According to MN12-SX, InGa5Sb6 (R3) has a theoretical band gap E_g of 0.37 eV.
According to TASK, tetragonal AgCuSe4SiZn (I-4) (ε_biax = +0.5% in the (100) plane) has a theoretical band gap E_g of 1.38 eV.
According to r²SCAN, monoclinic Na2Pb2S3 (C2/m) (uniaxial strain ∥ [001]: +0.75%) has a theoretical band gap E_g of 1.50 eV.
According to DD-PBE0, trigonal BiI6KSr (P312) has a theoretical band gap E_g of 4.47 eV.
At the DD-r2SCANH level, tetragonal Al4CN2O (I-42m) (under 9 GPa pressure) shows a theoretical band gap E_g of 3.76 eV.
According to WC, InAl2PAs2 (I-4m2) (at 3 GPa) has a theoretical band gap E_g of 1.24 eV.
At the LDA level, cubic H6K2Pd (Fm-3m) shows a theoretical band gap E_g of 3.08 eV.
At the HSE06+D3(BJ) level, monoclinic S2Sb (C2/m) (ε_biax = +1% in the (001) plane) shows a theoretical band gap E_g of 1.15 eV.